| crystal | symmetry | system | experiment | functional | remark | result |
|---|---|---|---|---|---|---|
| Lu3HfN4 | Cmmm | spin-orbit: if heavy | - | the Boltzmann equation for a metal (on r²SCAN's electron-phonon coupling, with PBEsol's spin-orbit correction) | - | intrinsic (phonon-limited) resistivity ρ at 300 K 12.58 μΩ cm; r2SCAN electron-phonon resistivity at 300 K in the lowest-resistivity direction, including any SOC correction 12.46 μΩ cm; r2SCAN electrical resistivity anisotropy ratio (max/min, including any SOC correction) 1.02; r2SCAN electron mean free path at 300 K, including any spin-orbit correction 15.0 nm; Drude momentum relaxation time of electrons at 300 K in r2SCAN, with any spin-orbit coupling correction included 14.5 fs; r2SCAN resistivity of a square wire of width 8 nm at 300 K, including any spin-orbit correction 28.8 μΩ cm |
| Nb3Be2Si2 | Immm | spin-orbit: if heavy | - | phonons alone in r²SCAN, at 300 K | - | intrinsic (phonon-limited) resistivity ρ at 300 K 17.79 μΩ cm; r2SCAN electron mean free path at 300 K, including any spin-orbit correction 10.2 nm |
| Sc2SbTe | R-3m | spin-orbit: if heavy | - | the Boltzmann equation for a metal (on r²SCAN's electron-phonon coupling, with PBEsol's spin-orbit correction) | - | intrinsic (phonon-limited) resistivity ρ at 300 K 24.60 μΩ cm; r2SCAN electron-phonon resistivity at 300 K in the lowest-resistivity direction, including any SOC correction 23.43 μΩ cm; r2SCAN electrical resistivity anisotropy ratio (max/min, including any SOC correction) 1.17; r2SCAN electron mean free path at 300 K, including any spin-orbit correction 7.1 nm; Drude momentum relaxation time of electrons at 300 K in r2SCAN, with any spin-orbit coupling correction included 12.1 fs; r2SCAN resistivity of a square wire of width 8 nm at 300 K, including any spin-orbit correction 45.0 μΩ cm |
| PdPtBe4 | Pmn21 | spin-orbit: if heavy | - | the Boltzmann equation for a metal (on r²SCAN's electron-phonon coupling, with PBEsol's spin-orbit correction) | - | intrinsic (phonon-limited) resistivity ρ at 300 K 18.59 μΩ cm; r2SCAN electron-phonon resistivity at 300 K in the lowest-resistivity direction, including any SOC correction 11.86 μΩ cm; r2SCAN electrical resistivity anisotropy ratio (max/min, including any SOC correction) 2.99; r2SCAN electron mean free path at 300 K, including any spin-orbit correction 8.2 nm; Drude momentum relaxation time of electrons at 300 K in r2SCAN, with any spin-orbit coupling correction included 9.5 fs; r2SCAN resistivity of a square wire of width 8 nm at 300 K, including any spin-orbit correction 20.2 μΩ cm |
| Fe2CoNi3 | Cmmm | - | - | phonons alone in PBEsol, with the spins held in order, at 300 K | - | intrinsic (phonon-limited) resistivity ρ at 300 K 2.13 μΩ cm; phonon-limited electron MFP at 300 K 68.1 nm |
| Sc2TaB6 | P6/mmm | spin-orbit: if heavy | - | the Boltzmann equation for a metal (on r²SCAN's electron-phonon coupling, with PBEsol's spin-orbit correction) | - | intrinsic (phonon-limited) resistivity ρ at 300 K 7.98 μΩ cm; r2SCAN electron-phonon resistivity at 300 K in the lowest-resistivity direction, including any SOC correction 7.54 μΩ cm; r2SCAN electrical resistivity anisotropy ratio (max/min, including any SOC correction) 1.20; r2SCAN electron mean free path at 300 K, including any spin-orbit correction 19.8 nm; Drude momentum relaxation time of electrons at 300 K in r2SCAN, with any spin-orbit coupling correction included 24.1 fs; r2SCAN resistivity of a square wire of width 8 nm at 300 K, including any spin-orbit correction 21.9 μΩ cm |
| YB2C3 | Cmmm | spin-orbit: if heavy | - | phonons alone in r²SCAN, at 300 K | - | intrinsic (phonon-limited) resistivity ρ at 300 K 19.43 μΩ cm; r2SCAN electron mean free path at 300 K, including any spin-orbit correction 11.7 nm |
| Cr3Re2C4 | R3m | spin-orbit: if heavy | - | the Boltzmann equation for a metal (on r²SCAN's electron-phonon coupling, with PBEsol's spin-orbit correction) | - | intrinsic (phonon-limited) resistivity ρ at 300 K 22.43 μΩ cm; r2SCAN electron-phonon resistivity at 300 K in the lowest-resistivity direction, including any SOC correction 21.33 μΩ cm; r2SCAN electrical resistivity anisotropy ratio (max/min, including any SOC correction) 1.17; r2SCAN electron mean free path at 300 K, including any spin-orbit correction 6.3 nm; Drude momentum relaxation time of electrons at 300 K in r2SCAN, with any spin-orbit coupling correction included 15.1 fs; r2SCAN resistivity of a square wire of width 8 nm at 300 K, including any spin-orbit correction 31.7 μΩ cm |
| AuCd-type MoIr | - | spin-orbit: if heavy | - | the Boltzmann equation for a metal (on r²SCAN's electron-phonon coupling, with PBEsol's spin-orbit correction) | - | intrinsic (phonon-limited) resistivity ρ at 300 K 13.72 μΩ cm; r2SCAN electron-phonon resistivity at 300 K in the lowest-resistivity direction, including any SOC correction 12.90 μΩ cm; r2SCAN electrical resistivity anisotropy ratio (max/min, including any SOC correction) 1.15; r2SCAN electron mean free path at 300 K, including any spin-orbit correction 6.3 nm; Drude momentum relaxation time of electrons at 300 K in r2SCAN, with any spin-orbit coupling correction included 8.6 fs; r2SCAN resistivity of a square wire of width 8 nm at 300 K, including any spin-orbit correction 19.5 μΩ cm |
| MgZrFe4 | F-43m | - | - | phonons alone in PBEsol, with the spins held in order, at 300 K | relaxed again to a volume 9% smaller than its try's | intrinsic (phonon-limited) resistivity ρ at 300 K 22.03 μΩ cm; phonon-limited electron MFP at 300 K 7.0 nm |
| Ti3B4C | P63/mmc | spin-orbit: if heavy | - | phonons alone in r²SCAN, at 300 K | - | intrinsic (phonon-limited) resistivity ρ at 300 K 8.10 μΩ cm; r2SCAN electron mean free path at 300 K, including any spin-orbit correction 32.8 nm |
| Sc2GaAl5 | P4/mmm | spin-orbit: if heavy | - | phonons alone in r²SCAN, at 300 K | - | intrinsic (phonon-limited) resistivity ρ at 300 K 7.43 μΩ cm; r2SCAN electron mean free path at 300 K, including any spin-orbit correction 19.4 nm |
| Sc3Ti4Ge2N10 | P-3m1 | spin-orbit: if heavy | - | phonons alone in r²SCAN, at 300 K | - | intrinsic (phonon-limited) resistivity ρ at 300 K 39.18 μΩ cm; r2SCAN electron mean free path at 300 K, including any spin-orbit correction 4.7 nm |
| Rh2Si | Fm-3m | spin-orbit: if heavy | - | phonons alone in r²SCAN, at 300 K | - | intrinsic (phonon-limited) resistivity ρ at 300 K 6.58 μΩ cm; r2SCAN electron mean free path at 300 K, including any spin-orbit correction 10.2 nm |
| Y4GaS3 | I4/mmm | spin-orbit: if heavy | - | phonons alone in r²SCAN, at 300 K | - | intrinsic (phonon-limited) resistivity ρ at 300 K 24.26 μΩ cm; r2SCAN electron mean free path at 300 K, including any spin-orbit correction 13.3 nm |
| Ba3Pd2Cu2 | R-3m | spin-orbit: if heavy | - | phonons alone in r²SCAN, at 300 K | - | intrinsic (phonon-limited) resistivity ρ at 300 K 24.74 μΩ cm; r2SCAN electron mean free path at 300 K, including any spin-orbit correction 10.8 nm |
| Li2BC | P-6m2 | spin-orbit: if heavy | - | phonons alone in r²SCAN, at 300 K | - | intrinsic (phonon-limited) resistivity ρ at 300 K 9.64 μΩ cm; r2SCAN electron mean free path at 300 K, including any spin-orbit correction 20.9 nm |
| ZrN | P63/mmc | spin-orbit: if heavy | ZrN (rock-salt, Fm-3m): resistivity = 13.6 μΩ cm (bulk, approximate) | phonons alone in r²SCAN, at 300 K | - | intrinsic (phonon-limited) resistivity ρ at 300 K 31.17 μΩ cm; r2SCAN electron mean free path at 300 K, including any spin-orbit correction 17.4 nm |
| NbGaSi | I41/amd | spin-orbit: if heavy | - | phonons alone in r²SCAN, at 300 K | - | intrinsic (phonon-limited) resistivity ρ at 300 K 23.82 μΩ cm; r2SCAN electron mean free path at 300 K, including any spin-orbit correction 15.8 nm |
| Sc6C2O2N | C2/m | spin-orbit: if heavy | - | phonons alone in r²SCAN, at 300 K | - | intrinsic (phonon-limited) resistivity ρ at 300 K 20.05 μΩ cm; r2SCAN electron mean free path at 300 K, including any spin-orbit correction 15.2 nm |
| YNiAl4Si2 | R-3m | spin-orbit: if heavy | - | phonons alone in r²SCAN, at 300 K | - | intrinsic (phonon-limited) resistivity ρ at 300 K 16.57 μΩ cm; r2SCAN electron mean free path at 300 K, including any spin-orbit correction 19.2 nm |
| Ti2NbHgB4 | P-6m2 | spin-orbit: if heavy | - | the Boltzmann equation for a metal (on r²SCAN's electron-phonon coupling, with PBEsol's spin-orbit correction) | - | intrinsic (phonon-limited) resistivity ρ at 300 K 17.88 μΩ cm; r2SCAN electron-phonon resistivity at 300 K in the lowest-resistivity direction, including any SOC correction 13.80 μΩ cm; r2SCAN electrical resistivity anisotropy ratio (max/min, including any SOC correction) 3.16; r2SCAN electron mean free path at 300 K, including any spin-orbit correction 9.4 nm; Drude momentum relaxation time of electrons at 300 K in r2SCAN, with any spin-orbit coupling correction included 19.3 fs; r2SCAN resistivity of a square wire of width 8 nm at 300 K, including any spin-orbit correction 24.2 μΩ cm |
| SrCaNi2H6 | Fm-3m | spin-orbit: if heavy | - | phonons alone in r²SCAN, at 300 K | - | intrinsic (phonon-limited) resistivity ρ at 300 K 4.54 μΩ cm; r2SCAN electron mean free path at 300 K, including any spin-orbit correction 37.0 nm |
| LiMgTi4N6 | Pmmm | spin-orbit: if heavy | - | phonons alone in r²SCAN, at 300 K | - | intrinsic (phonon-limited) resistivity ρ at 300 K 47.91 μΩ cm; r2SCAN electron mean free path at 300 K, including any spin-orbit correction 5.6 nm |